First-principles data

gallium(III) nitride, Mn on the Ga site, charge +1, spin 3/2, about Cs symmetry, nucleus: Ga with 4 N at 1.93 to 2.00 Å, 3.21 Å from the atom with the most spin, mean of 2 alike / DD-PBE0 on HSE06 geometries / ⁶⁹Ga quadrupolar coupling constant C_Q: 15.9 MHz / atomic spin population (Voronoi partitioning): 0.011 electrons
monoclinic gallium(III) oxide, Mo on the Ga site, charge +2, spin 1/2, on the Ga site with 6 O at a mean 2.00 Å, about Cs symmetry, nucleus: Ga with 4 O at 1.81 to 1.94 Å, 3.38 Å from the atom with the most spin / PBEsol on HSE06 geometries / ⁶⁹Ga quadrupolar coupling constant C_Q: 31.4 MHz / atomic spin population (Voronoi partitioning): 0.001 electrons
ordered Hf0.5Zr0.5O2 (space group #7), Ga on the Hf site next to Y on the Zr site, polar orthorhombic phase, Hf and Zr in alternate (001) planes, charge -1, spin 1/2, about C1 symmetry, nucleus: Ga with 6 O at 1.98 to 2.06 Å, part of the defect, 2.0 Å from the atom with the most spin / DD-PBE0 on HSE06 geometries (remark: this charge is never the stable one) / ⁶⁹Ga quadrupolar coupling constant C_Q: 12.0 MHz / atomic spin population (Voronoi partitioning): -0.008 electrons